Computed values

Task: estimate the hybrid DFT (HSE06) result for a vacancy of Hf in HfSiO4 [I41/amd] (charge +2, spin 1, about C2 symmetry, nucleus: O with 1 Si at 1.60 Å and 2 Hf at 2.14 to 2.29 Å, 2.78 Å from the atom with the most spin, mean of 2 alike) (remark: the state is in doubt).
Answer: ¹⁷O hyperfine coupling (A_xx + A_yy + A_zz)/3 -0.73 MHz, anisotropic ¹⁷O hyperfine coupling constant b (A∥ = a + 2b) -2.23 MHz, oxygen-17 quadrupole coupling constant (QCC) -2.89 MHz, quadrupolar asymmetry parameter η_Q 0.80, local spin population from Voronoi analysis 0.022 electrons and site-projected net spin of p character (PAW sphere) 0.021 electrons

Q: What does PBEsol on HSE06 geometries give for Cr incorporated on the Ga sublattice (Cr_Ga) in beta-Ga2O3 [C2/m, no. 12] (charge 0, spin 3/2, on the Ga site with 6 O at a mean 2.00 Å, about Cs symmetry, nucleus: O with 2 Ga at 1.83 Å and 1 Cr at 1.96 Å, 1.96 Å from the atom with the most spin)?
A: The ¹⁷O hyperfine coupling (A_xx + A_yy + A_zz)/3 is 3.66 MHz, the anisotropic ¹⁷O hyperfine coupling constant b (A∥ = a + 2b) is -1.49 MHz, the oxygen-17 quadrupole coupling constant (QCC) is 6.28 MHz and the local spin population from Voronoi analysis is 0.042 electrons.

Q: What does hybrid DFT (HSE06) give for a vacant O site (Va_O) in θ-Al2O3 (charge +1, spin 1/2, on the O site with 3 Al at a mean 1.83 Å, about Cs symmetry, nucleus: O with 3 Al at 1.76 to 1.89 Å, 3.45 Å from the atom with the most spin, mean of 2 alike) (remark: this charge is never the stable one)?
A: The ¹⁷O hyperfine coupling (A_xx + A_yy + A_zz)/3 is -10.0 MHz, the anisotropic ¹⁷O hyperfine coupling constant b (A∥ = a + 2b) is -2.11 MHz, the oxygen-17 quadrupole coupling constant (QCC) is 3.48 MHz, the quadrupolar asymmetry parameter η_Q is 0.11, the local spin population from Voronoi analysis is 0.017 electrons and the net s-electron spin within the atom's projector augmented-wave sphere is 0.001 electrons.

Task: estimate the DD-PBE0 on HSE06 geometries result for a defect pair of B incorporated on the Si sublattice and Ge incorporated on the Si sublattice (B_Si–Ge_Si) in alpha-quartz SiO2 (charge +1, spin 1, about C1 symmetry, nucleus: O with 1 B at 1.45 Å and 1 Si at 1.68 Å, 2.36 Å from the atom with the most spin) (remark: HSE06, which gave the structure, may spread the hole too far).
Answer: ¹⁷O hyperfine coupling (A_xx + A_yy + A_zz)/3 -26.5 MHz, anisotropic ¹⁷O hyperfine coupling constant b (A∥ = a + 2b) -46.5 MHz, oxygen-17 quadrupole coupling constant (QCC) 9.60 MHz and local spin population from Voronoi analysis 0.566 electrons

Q: What does DD-PBE0 on HSE06 geometries give for Mg on Zn's site next to Zn on Ga's site in InGaZnO4 [P2/m] (Ga and Zn ordered in rows, charge 0, spin 1/2, about C1 symmetry, nucleus: O with 1 Ga at 1.94 Å, 1 Mg at 2.04 Å and 1 Zn at 2.08 Å, with the most spin)?
A: The ¹⁷O hyperfine coupling (A_xx + A_yy + A_zz)/3 is -50.2 MHz, the anisotropic ¹⁷O hyperfine coupling constant b (A∥ = a + 2b) is -120 MHz, the oxygen-17 quadrupole coupling constant (QCC) is -12.8 MHz and the local spin population from Voronoi analysis is 0.785 electrons.

Q: What does hybrid DFT (HSE06) give for Ti incorporated on the Zr sublattice (Ti_Zr) in monoclinic ZrO2 [P21/c, no. 14] (charge +1, spin 1/2, about C1 symmetry, nucleus: O with 3 Zr at 2.05 to 2.14 Å, 2.74 Å from the atom with the most spin) (remark: a lower, rearranged state exists)?
A: The ¹⁷O hyperfine coupling (A_xx + A_yy + A_zz)/3 is -2.23 MHz, the anisotropic ¹⁷O hyperfine coupling constant b (A∥ = a + 2b) is -3.55 MHz, the oxygen-17 quadrupole coupling constant (QCC) is -0.57 MHz, the quadrupolar asymmetry parameter η_Q is 0.80, the local spin population from Voronoi analysis is 0.018 electrons and the site-projected net spin of p character (PAW sphere) is 0.017 electrons.

Q: What does hybrid DFT (HSE06) give for a defect pair of Ti incorporated on the Hf sublattice and a vacant O site (Ti_Hf–Va_O) in monoclinic HfO2 [P21/c, no. 14] (charge -1, spin 1/2, on the O site with 3 Hf at a mean 2.08 Å, about C1 symmetry, nucleus: O with 3 Hf at 2.10 to 2.18 Å and 1 Ti at 2.41 Å, 2.41 Å from the atom with the most spin)?
A: The ¹⁷O hyperfine coupling (A_xx + A_yy + A_zz)/3 is -5.48 MHz, the anisotropic ¹⁷O hyperfine coupling constant b (A∥ = a + 2b) is -0.67 MHz, the oxygen-17 quadrupole coupling constant (QCC) is -0.68 MHz, the quadrupolar asymmetry parameter η_Q is 0.60, the local spin population from Voronoi analysis is 0.009 electrons and the net s-electron spin within the atom's projector augmented-wave sphere is 0.001 electrons.

Q: What does DD-PBE0 on HSE06 geometries give for Co incorporated on the Zn sublattice (Co_Zn) in wurtzite ZnO (charge 0, spin 3/2, about C3v symmetry, nucleus: O with 3 Zn at 1.97 Å and 1 Co at 1.99 Å, 1.99 Å from the atom with the most spin, mean of 4 alike)?
A: The ¹⁷O hyperfine coupling (A_xx + A_yy + A_zz)/3 is -12.3 MHz, the anisotropic ¹⁷O hyperfine coupling constant b (A∥ = a + 2b) is -2.28 MHz, the oxygen-17 quadrupole coupling constant (QCC) is 0.40 MHz and the local spin population from Voronoi analysis is 0.061 electrons.

Task: estimate the r2SCAN on HSE06 geometries result for Al on Ti's site in rutile TiO2 [P42/mnm] (charge +1, spin 1, about Cs symmetry, nucleus: O with 2 Ti at 1.87 to 2.06 Å and 1 Al at 1.92 Å, 2.66 Å from the atom with the most spin) (remark: in a test radical the isotropic part was over 25% off the all-electron value).
Answer: ¹⁷O hyperfine coupling (A_xx + A_yy + A_zz)/3 -8.24 MHz and anisotropic ¹⁷O hyperfine coupling constant b (A∥ = a + 2b) 3.30 MHz

Task: estimate the PBEsol on HSE06 geometries result for a vacancy of Zr in ZrSiO4 [I41/amd] (charge +1, spin 1/2, about C1 symmetry, nucleus: O with 1 Si at 1.70 Å and 1 Zr at 2.38 Å, with the most spin) (remark: the state is in doubt).
Answer: ¹⁷O hyperfine coupling (A_xx + A_yy + A_zz)/3 -18.6 MHz, anisotropic ¹⁷O hyperfine coupling constant b (A∥ = a + 2b) -91.7 MHz, oxygen-17 quadrupole coupling constant (QCC) -9.48 MHz and local spin population from Voronoi analysis 0.631 electrons

Task: estimate the hybrid DFT (HSE06) result for Al incorporated on the Hf sublattice (Al_Hf) in ZrHfO4 [Pc, no. 7] (polar orthorhombic phase, Hf and Zr in alternate (001) planes, charge +1, spin 1, about C1 symmetry, nucleus: O with 2 Zr at 2.04 to 2.16 Å and 1 Hf at 2.05 Å, 2.72 Å from the atom with the most spin) (remark: a lower, rearranged state exists).
Answer: ¹⁷O hyperfine coupling (A_xx + A_yy + A_zz)/3 -6.22 MHz, anisotropic ¹⁷O hyperfine coupling constant b (A∥ = a + 2b) -3.63 MHz, oxygen-17 quadrupole coupling constant (QCC) -1.44 MHz, quadrupolar asymmetry parameter η_Q 0.43, local spin population from Voronoi analysis 0.040 electrons and net s-electron spin within the atom's projector augmented-wave sphere 0.002 electrons

Q: What does PBEsol on HSE06 geometries give for N incorporated on the O sublattice (N_O) in hexagonal GeO2 (charge 0, spin 1/2, about C1 symmetry, nucleus: O with 2 Ge at 1.74 to 1.75 Å, 2.98 Å from the atom with the most spin)?
A: The ¹⁷O hyperfine coupling (A_xx + A_yy + A_zz)/3 is 0.90 MHz, the anisotropic ¹⁷O hyperfine coupling constant b (A∥ = a + 2b) is -4.36 MHz, the oxygen-17 quadrupole coupling constant (QCC) is -7.30 MHz and the local spin population from Voronoi analysis is 0.024 electrons.